Calculated properties

Calculations on NbVFe (space group Imma) with r2SCAN yield an average volume per atom of 13.7 A^3/atom.